## NaC12, sheet
GGA-PBEsol results
electron work function: 3.6 eV